Calculations on the (100) 180° domain wall in tetragonal PbTiO3 (out-of-plane-polarized, biaxial in-plane strain ε∥ = +2%) with r2SCAN+rVV10 (remark: this method missed its lab check) yield a width 2ξ of the hyperbolic-tangent domain wall profile of 4.8 Å.